Mn-Fe-Ni compound MnFe2Ni9 in P-3m1, -0.75% biaxial strain in the (0001) plane / WC / theoretical electronic band gap 0.00 eV